{"formula": "4H-carborundum", "case": "Si vacancy, 4H polytype, charge -3, spin 1/2, on the quasi-cubic site of Si, about Cs symmetry, nucleus: C with 3 Si at 1.78 to 1.79 Å, 3.39 Å from the atom with the most spin", "xc": "PBEsol on HSE06 geometries", "remark": "a mean over unlike nuclei or directions", "integrated spin magnetization in the atom's Voronoi volume [electrons]": 0.009}